DFT results

arsenic dioxide (Im3̄m) by r2SCAN+D3(BJ) → DOS within ~0.4 eV of EF 0.449 states/eV per atom
Al₃GaMg₂O₈ (Cm) by LDA → volume 8.6 Å³/atom
Sr2CoZnO2Se2 (P3m1), -1.5% uniaxial strain along [11-20] by CHGNet 0.3.0+D3(BJ) (machine-learned potential) (remark: not the ground state) → strain-induced change in total energy 0.552 meV atom⁻¹, uniaxial stress (tension positive) -0.562 GPa
AgAu₅Si (P4/mmm) by GGA-PBEsol → electron-phonon resistivity at 300 K 8.7 uOhm cm
S₉Sn₄TeZr (P3m1) by PET-OMat-S (machine-learned potential) (remark: doubtful: it includes the strain energy of another functional's geometry) → enthalpy of formation -0.56 eV atom⁻¹
CdPbSe₄Sn₂ (C2/m), +1.5% biaxial strain in the (010) plane by HSE → calculated direct band gap 1.018 eV, strain-induced change in total energy 3.090 meV atom⁻¹, mean biaxial stress (tension positive) 1.180 GPa
C₇Si₉ (R3m) by SG4 → calculated electronic band gap 0.00 eV
MgPt₆Ti (P4/mmm) by SevenNet-0 (machine-learned potential) → minimum optical phonon frequency ω_min at the Γ point (imaginary modes negative) 60.30 cm^-1
Be₄CsP₃ (P4/mmm), -1% uniaxial strain along [100] by DD-r2SCANH → calculated direct band gap 1.764 eV
Ag₃S₃SeV (R3m) by PET-OMat-S (machine-learned potential) (remark: without LO-TO splitting) → highest-frequency Γ mode without LO–TO splitting 399 cm^-1
BiLaO₆Rh (P312) by r²SCAN → minimum optical phonon frequency ω_min at the Γ point (imaginary modes negative) 101.6 cm^-1
cobalt monogermanide (Pnma) by HSE → DOS within ~0.2 eV of EF 0.340 states/eV per atom
PtSiTi (P6̄2m) by r2SCAN+rVV10 → calculated electronic band gap 0.00 eV
F₆TiY (Fm3̄m) by r2SCAN+rVV10 → volume 17.6 Å³/atom
cyanogen (Pbca) by RS-DDH → calculated direct band gap 8.635 eV
Cs₂HgSe (Fm3̄m) by r²SCAN → CBM effective mass 0.33 m_0